Computed values

| Compound | Symmetry | Functional | E_form [eV/atom] |
|---|---|---|---|
| Na4MnFeO6 | C2 | r2SCAN+U | -1.78 |
| Lu2NiMnO6 | P21/c | PBE+U | -2.70 |
| Ta2OsIrSi2 | Pmc21 | DFT (PBE) | -0.68 |
| Cu2Cd3P10 | R3m | DFT (r2SCAN) | -0.19 |